Calculated properties

compound	space group	case	method	remark	result
Ag2HgO2	P43212	interstitial H	a hydrogen-like model (on r2SCAN's band mass)	-	defect's deepest level, from the nearer band edge 0.20 eV; defect's donor level, below the conduction-band bottom 0.20 eV
hexagonal BaBr2	P-62m	-	r2SCAN+U, at the ground state's structure	-	estimated depth of Eu²⁺'s 5d level below the conduction band 0.69 eV
ordered Sr0.5Ca0.5O	R-3m	-	DD-RSH-CAM with spin-orbit coupling	-	calculated excess of the least direct gap over the band gap by DD-RSH-CAM 0.25 eV
Ni4B3 (nickel boride)	Pnma	(101) surface plane	RPBE	-	adsorption energy of C by RPBE 1.51 eV; adsorption energy of O by RPBE -0.61 eV; adsorption energy of C less that of O by RPBE 2.12 eV
HfTe2 (hafnium ditelluride)	P63mc	-	r2SCAN+D4	-	calculated band gap 0.00 eV
CsReRuP2 (cesium rhenium ruthenium phosphide)	I-4m2	-	DFT (PBE)	-	volume 23.8 Å³ per atom
Pt17Ag4Ge3 (platinum silver germanide)	P-1	-	r2SCAN meta-GGA	-	energy of formation -0.16 eV per atom
Cd2 H1 O5 P1	P-1	-	r2SCAN+rVV10	-	calculated band gap 2.87 eV
cubic BN, doped with 10^18.75 cm⁻³ Be, grown at 1700 °C with anion share 1	-	-	VASP (PBEsol with hybrid band edges)	-	log10 of the holes per cm³ 16.38; log10 of the compensating charge per cm³ 14.16; supersaturation 0.170 eV
KNa3WO5 (potassium sodium tungsten oxide)	P-1	-	r2SCAN meta-GGA	-	net moment 0.00 μB per atom
MoAs2 (molybdenum diarsenide)	Cmc21	(010) surface plane	PET-MAD, on a structure that it relaxed and DFT didn't	-	adsorption energy of C by a learned potential, which relaxed the structure 2.78 eV; adsorption energy of O by a learned potential, which relaxed the structure 0.69 eV; adsorption energy of C less that of O by a learned potential, which relaxed the structure 2.09 eV
N2 Nd1 Pa1 Se1	Pnnm	-	r2SCAN meta-GGA	4f moments left out	net moment 0.00 μB per atom
NaBi2Te4 (sodium bismuth telluride)	R-3m	-	r2SCAN meta-GGA	-	volume 33.9 Å³ per atom
CuAlS2 doped to 10^16 cm⁻³ with zinc, grown at 950 °C in 10^−2 bar of hydrogen with anion and copper shares of 1 and 1 respectively, and subsequently annealed at 400 °C	-	-	VASP (PBEsol)	hydrogen from H2 or its compound with the anion, whichever gives it the lower chemical potential	log10 of the holes per cm³ 20.82; log10 of the compensating charge per cm³ 16.88; log10 of the solubility per cm³ 21.17; supersaturation -1.29 eV
LiTl2InCl6 (lithium thallium indium chloride)	Fm-3m	-	r2SCAN+rVV10	-	volume 24.9 Å³ per atom
germanium-doped Al35Ga13N48 subjected to −2% strain	-	-	VASP (PBEsol, Makov-Payne)	-	(+/−) depth -0.00190 eV; correlation energy U 0.103 eV; optical ionisation energy 1.67 eV